DFT results

PtZn7 (Fm-3m), Ga dopant on a Pt site (Ga_Pt), 1 out of 4 | optB88-vdW (remark: doubtful: it includes the strain energy of another functional's geometry) | substitution energy E_sub: 1.5 eV
AuAg2 (Fddd), Cd dopant on an Ag site (Cd_Ag) (next to 8 Ag and 4 Au), 1 out of 16 | DFT-LDA (remark: doubtful: it includes the strain energy of another functional's geometry) | substitution energy E_sub: -0.4 eV
BaAl2Ge2 (I4/mmm), Ga dopant on a Ge site (Ga_Ge), 1 out of 10 | GGA-PBEsol | substitution energy E_sub: 0.3 eV
Ti5C3P2 (R-3m), Si substituting for C (site 1 of 2), 1 in 12 | r²SCAN+D3(BJ)-ATM | substitution energy E_sub: 2.9 eV